{"compound": "reaction MoO2(acac)2* → MoO2(acac)* + acac* on Mo(111)", "system": "acac: acetylacetonate", "method": "harmonic transition-state theory on optB88-vdW//rev-vdW-DF2", "remark": "the same calculation in rev-vdW-DF2 missed its lab check on barriers; no saddle, as the path falls straight to the products", "log10 k_fwd (s⁻¹) at 200 °C": 11.3, "log10 k_fwd (s⁻¹) at 300 °C": 11.6, "log10 k_fwd (s⁻¹) at 400 °C": 11.8, "log10(k_rev/s⁻¹) at 300 °C, per site at unit coverages": 1.1, "base-10 logarithm of the reactive sticking coefficient at 300 °C": 0.0}
{"compound": "bare Ag(111)", "system": "etch step HF(g) → F (on 1 Ag) + H (on 3 Ag) (HF breaking its H-F bond), 1.15 nm² cell", "method": "transition-state theory on r2SCAN+rVV10", "remark": "not checked against measurements", "log10 r (r in s⁻¹ per free site) from the gas phase at 1 Torr, 25 °C": -10.0, "log10 r (r in s⁻¹ per free site) from the gas phase at 1 Torr, 250 °C": -4.1, "log10 r (r in s⁻¹ per free site) from the gas phase at 1 Torr, 600 °C": -0.9, "log10(k/s⁻¹) from the adsorbed state at 25 °C": -5.2, "log10(k/s⁻¹) from the adsorbed state at 250 °C": 1.9}